corundum (aluminum(III) oxide), Ru atom occupying an Al lattice site, charge -2, spin 1/2, about C1 symmetry, nucleus: O with 3 Al at 1.79 to 1.95 Å and 1 Ru at 2.14 Å, 2.14 Å from the atom with the most spin, mean of 2 alike by DD-PBE0 on HSE06 geometries (remark: this charge is never the stable one) → ¹⁷O A_iso -8.09 MHz, uniaxial hyperfine constant b of the oxygen-17 nucleus (A∥ = a + 2b) -1.56 MHz, e²qQ/h for ¹⁷O 2.34 MHz, N↑ − N↓ in the atom's Voronoi cell 0.005 electrons
anatase (titanium(IV) oxide), N atom occupying an O lattice site next to a Mg atom occupying a Ti lattice site, charge 0, spin 1/2, about Cs symmetry, nucleus: O with 1 N at 1.36 Å and 3 Ti at 2.06 to 2.60 Å, 1.36 Å from the atom with the most spin by DFT-HSE06 → ¹⁷O A_iso -33.1 MHz, uniaxial hyperfine constant b of the oxygen-17 nucleus (A∥ = a + 2b) -53.0 MHz, e²qQ/h for ¹⁷O -10.1 MHz, EFG asymmetry (Vxx − Vyy)/Vzz 0.03, N↑ − N↓ in the atom's Voronoi cell 0.292 electrons, atomic s spin population ρs (PAW sphere) 0.006 electrons
ferroelectric orthorhombic hafnium(IV) oxide, Ti atom occupying a Hf lattice site next to a Mg atom occupying a Hf lattice site, charge -1, spin 1/2, about C1 symmetry, nucleus: O with 2 Hf at 2.00 to 2.08 Å and 1 Mg at 2.14 Å, 2.66 Å from the atom with the most spin by DFT-HSE06 (remark: this charge is never the stable one; the electron may be partly the host's own) → ¹⁷O A_iso -7.07 MHz, uniaxial hyperfine constant b of the oxygen-17 nucleus (A∥ = a + 2b) -7.01 MHz, e²qQ/h for ¹⁷O -1.19 MHz, EFG asymmetry (Vxx − Vyy)/Vzz 0.55, N↑ − N↓ in the atom's Voronoi cell 0.039 electrons, atomic s spin population ρs (PAW sphere) 0.001 electrons
β-gallium sesquioxide (C2/m), O-site vacancy next to a Li atom occupying a Ga lattice site, charge +2, spin 1, on the Ga site with 4 O at a mean 1.84 Å and the O site with 3 Ga at a mean 1.91 Å, about Cs symmetry, nucleus: O with 1 Li at 1.84 Å and 2 Ga at 1.89 to 2.02 Å, with the most spin, mean of 2 alike by DD-PBE0 on HSE06 geometries → ¹⁷O A_iso -29.6 MHz, uniaxial hyperfine constant b of the oxygen-17 nucleus (A∥ = a + 2b) -62.3 MHz, e²qQ/h for ¹⁷O -12.3 MHz, N↑ − N↓ in the atom's Voronoi cell 0.812 electrons
alpha-quartz SiO2 (P3221), S on O's site next to interstitial F, charge 0, spin 1/2, about C1 symmetry, nucleus: O with 2 Si at 1.61 to 1.62 Å, 3.19 Å from the atom with the most spin by r²SCAN on HSE06 geometries (remark: in a test radical the isotropic part was over 25% off the all-electron value) → ¹⁷O A_iso -7.03 MHz, uniaxial hyperfine constant b of the oxygen-17 nucleus (A∥ = a + 2b) -1.78 MHz
hafnon (hafnium(IV) silicate), O-site vacancy next to a Ti atom occupying a Hf lattice site, charge +1, spin 1/2, about Cs symmetry, nucleus: O with 1 Si at 1.62 Å, 1 Ti at 2.07 Å and 1 Hf at 2.29 Å, 2.07 Å from the atom with the most spin, mean of 2 alike by r²SCAN on HSE06 geometries (remark: in a test radical the isotropic part was over 25% off the all-electron value) → ¹⁷O A_iso 5.58 MHz, uniaxial hyperfine constant b of the oxygen-17 nucleus (A∥ = a + 2b) -0.87 MHz
monoclinic zirconium(IV) oxide (P21/c), Ga atom occupying a Zr lattice site next to a F atom occupying an O lattice site, charge +1, spin 1/2, on the O site with 3 Zr at a mean 2.09 Å, about C1 symmetry, nucleus: O with 1 Ga at 2.12 Å and 2 Zr at 2.30 to 2.33 Å, with the most spin by DFT-HSE06 (remark: a lower, rearranged state exists) → ¹⁷O A_iso -49.1 MHz, uniaxial hyperfine constant b of the oxygen-17 nucleus (A∥ = a + 2b) -130 MHz, e²qQ/h for ¹⁷O -14.6 MHz, EFG asymmetry (Vxx − Vyy)/Vzz 0.31, N↑ − N↓ in the atom's Voronoi cell 0.898 electrons, atomic s spin population ρs (PAW sphere) 0.013 electrons
magnesium monoxide, interstitial H next to a Ti atom occupying a Mg lattice site, charge -1, spin 1, about C3v symmetry, nucleus: O with 6 Mg at 2.09 to 2.12 Å, 3.61 Å from the atom with the most spin, mean of 3 alike by r²SCAN on HSE06 geometries (remark: in a test radical the isotropic part was over 25% off the all-electron value) → ¹⁷O A_iso -0.52 MHz, uniaxial hyperfine constant b of the oxygen-17 nucleus (A∥ = a + 2b) -0.35 MHz